Computed values

compound; space group; system; functional; result
rock-salt MnS; -; -; r2SCAN+rVV10; magnetic moment 0.00 μB/atom
Sr2CuSi; R3m; -; r2SCAN+rVV10; "density 3.53 g/cm³; energy above competing phases 19 meV/atom; cohesive energy 3.55 eV/atom; states at Fermi level 0.71 per eV per atom"
MgAl₂Te₄; Amm2; -; r2SCAN+rVV10; bulk modulus 33 GPa
Cs₂Rb₈Cr₁₁Te₁₆; Cm; -; DFT (r2SCAN); "shear modulus 7 GPa; Young's modulus 18 GPa"
Ca₂Mg(CO₃)₃; C222₁; -; DFT (r2SCAN); formation energy -2.32 eV/atom
Bi4Nb20O13; P4/mmm; -; DFT (r2SCAN); volume 15.1 Å³/atom
Bi₈Ni₈O₂₃; Pmc2₁; -; r2SCAN+U; bulk modulus 118 GPa
Mg2FeH6; Fm-3m; temperature: 300; DFT (r2SCAN); "lattice thermal conductivity in its best direction at 300 K by the Boltzmann equation in r2SCAN 7.50 W/(m K); mean lattice thermal conductivity with one isotope of each element at 300 K by the Boltzmann equation in r2SCAN 7.61 W/(m K); share of the heat-carrying phonons' scattering that is by four-phonon collisions at 300 K by the Boltzmann equation in r2SCAN 17.0 %; free path beyond which half of the heat is carried at 300 K by the Boltzmann equation in r2SCAN 12.1 nm; lattice thermal conductivity along a at 300 K by the Boltzmann equation in r2SCAN 7.50 W/(m K); lattice thermal conductivity along b at 300 K by the Boltzmann equation in r2SCAN 7.50 W/(m K)"